Calculated properties

1. B1 In1 Zr3 [Pm3̄m, no. 221], neutral zirconium vacancy defect (v_Zr), supercell of 35 atoms: LDA electronic DOS in a window of about ±0.4 eV centered on the Fermi energy 0.620 states/eV per atom